Simulation summary

Within PET-OMat-S (machine-learned potential), CrCo₂Ge (space group Fm-3m) (-4.5% biaxial strain in the (110) plane) is found to have an average volume per atom of 11.2 Å3/atom.
VHfCN (space group R3m) (+1.5% uniaxial strain along [1-100]) was studied in GGA-PBEsol, where its average volume per atom equals 10.3 Å3/atom.
Within MACE-MPA-0 (machine-learned potential), Sc₂CuGa₂ (space group Amm2) is found to have an average volume per atom of 17.6 Å3/atom.
C₄H₁₂Si (space group Pnma) was studied in HSE06+D3, where its average volume per atom equals 9.3 Å3/atom.
Within r²SCAN, Cd₂NF (space group I4₁/amd) is found to have an average volume per atom of 14.7 Å3/atom.
MgZr2Pt4Zn (space group R3m) (R3m order with 25% unlike pairs) was studied in GGA-PBEsol, where its average volume per atom equals 16.8 Å3/atom.
Ti₄ZrC₄ (space group I4/m) was studied in PET-MAD-S 1.6 (machine-learned potential), where its average volume per atom equals 12.0 Å3/atom.
Within MACE-MPA-0 (machine-learned potential), SrTiF6 (space group R-3m) is found to have an average volume per atom of 13.8 Å3/atom.
VNi7 (space group P-6m2) was studied in HSE, where its average volume per atom equals 10.6 Å3/atom.
Within MACE-MPA-0 (machine-learned potential), Nb3Cr2Mo3 (space group Immm) is found to have an average volume per atom of 15.7 Å3/atom.
Ta6Ni7 (space group R-3m) was studied in N12, where its average volume per atom equals 13.4 Å3/atom.
half-Heusler ThRhSb was studied in r2SCAN+SOC, where its average volume per atom equals 25.1 Å3/atom.
Ta2NbMo6 (space group C2/m) was studied in HSE12s, where its average volume per atom equals 16.1 Å3/atom.
Within GGA-PBEsol, Co₂NiPt₂ (space group R3m) is found to have an average volume per atom of 12.6 Å3/atom.
RhCu₇ (space group Fm-3m) was studied in LDA, where its average volume per atom equals 11.4 Å3/atom.
Within GGA-PBEsol, AgCoNi2 (space group Imm2) is found to have an average volume per atom of 12.0 Å3/atom.